First-principles data

1. substitutional N on the O site near the interface of SiO2 on the polar faces of Al0.25Ga0.75N, a-SiO2/Al0.25Ga0.75N(000-1) N-face, interface 2, 2.5 Å into the a-SiO2, site bonded to 2 Si: HSE06 (remark: one site in one model; includes a wider rearrangement of the stack; not converged with the cell's size; this method missed its lab check; includes rebonding) vertical level above valence band of Al0.25Ga0.75N (charge +3 to +2) 2.57 eV, relaxation energy after the vertical transition (charge +3 to +2) 2.12 eV, mass-weighted displacement ΔQ between the charge states (+3/+2) 15.6 amu^½ Å
2. aluminum vacancy near the interface of (0001)-oriented Al0.25Ga0.75N with Al2O3, 4.1 Å inside Al0.25Ga0.75N from its N-polar (000-1) interface with Al2O3 (interface 2), bonded to 4 N: HSE06 (remark: one site in one model; this method missed its lab check) vertical level above valence band of Al0.25Ga0.75N (charge 0 to -1) 2.06 eV, relaxation energy after the vertical transition (charge 0 to -1) 0.57 eV, vertical level above valence band of Al0.25Ga0.75N (charge -1 to 0) 0.92 eV, relaxation energy after the vertical transition (charge -1 to 0) 0.57 eV, mass-weighted displacement ΔQ between the charge states (0/-1) 1.5 amu^½ Å